Formula; Symmetry; System; Theory; Remark; Formation energy E_f [eV]
AlInB₂N₄; Pmm2, no. 25; neutral N vacancy (VN) (next to 1 Al, 2 B and 1 In), 32-atom cell, from the pure elements; r2SCAN; -; 1.20
Bi₂Sr₄O; P2₁/m, no. 11; neutral Sr vacancy (VSr) (site 2 of 3), 28-atom cell, from the pure elements; r2SCAN+D3(BJ)-ATM; doubtful: it includes the strain energy of another functional's geometry; 3.77
TaRu3B; Pm-3m; neutral B vacancy, 35-atom cell, from the pure elements; PET-OMAD-S (machine-learned potential); -; 0.04
Zn₆S₂Se₃Te; P4̄m2, no. 115; neutral S vacancy (VS), 24-atom cell, from the pure elements; r2SCAN; -; 3.74